At the r2SCAN+rVV10 level, amorphous Si0.68Ca0.25Zr0.07O1.622N0.085 (remark: a learned potential made the glass; this method failed its lab check; its conductivities tend to be low) shows a thermal conductivity (Allen-Feldman, 300 K) of 0.795 W/(m K) and a D_th at 300 K of 0.416 mm²/s.
According to r²SCAN, Rh on Ti's site in amorphous TiO2 (mean over sites) (remark: the same calculation in HSE06 failed its lab check; a learned potential made the glass) has an ε(+/0) − E_v of 0.96 eV, an ε(0/−) − E_v of 1.42 eV, an ε(−/2−) − E_v of 2.45 eV, an ε(2−/3−) − E_v of 2.62 eV and an ε(−/3−) − E_v of 2.53 eV.